compound; symmetry; system; theory; result
LaZn3Ge; Cmcm; -; r2SCAN meta-GGA; net magnetization 0.00 μB per atom
Ag3InGa2Se6; I-4; neutral Ag vacancy (VAg); r2SCAN meta-GGA; total magnetic moment change ΔM upon vacancy formation 0.00 Bohr magnetons
SrCaNi2Zn2; Pmc2_1; -; r2SCAN meta-GGA; "Wulff-shape surface energy Σγ_hkl A_hkl/ΣA_hkl 0.76 J/m2; fraction of the Wulff shape covered by the predominant {hkl} family 49 %; flatness of the crystal's equilibrium form 1.05; Wulff shape elongation 1.26; sphericity of the equilibrium crystal shape 0.92; 5 nm particle formation energy -0.023 eV atom⁻¹"
AgZn3InS5; C2221; -; r2SCAN meta-GGA; calculated band gap Eg 1.61 eV